{"compound": "PbTe₇Zn₆", "space_group": "No. 160", "method": "PBEsol", "m_e* [mₑ]": 0.86}
{"compound": "perovskite potassium nickel trifluoride", "method": "PBEsol", "m_e* [mₑ]": 2.19}
{"compound": "CuCd2ScTe4", "space_group": "I-42m", "method": "r2SCAN", "m_e* [mₑ]": 0.52}
{"compound": "BaSn₂Te₃", "space_group": "No. 164", "system": "P3m1 configuration, 33% heteroatomic pairs", "method": "LDA", "m_e* [mₑ]": 0.21}
{"compound": "BiBrPo", "space_group": "No. 156", "system": "[112̄0] axis strained uniaxially by +3%", "method": "rev-vdW-DF2", "m_e* [mₑ]": 0.12}
{"compound": "Al₃BGaN₅", "space_group": "No. 160", "method": "mBJ", "m_e* [mₑ]": 0.45}
{"compound": "Br₆CsI", "space_group": "No. 12", "method": "LAK", "remark": "doubtful", "m_e* [mₑ]": 0.39}
{"compound": "Ga₄GdO₁₂Y₃", "space_group": "No. 6", "method": "HSE06", "m_e* [mₑ]": 0.44}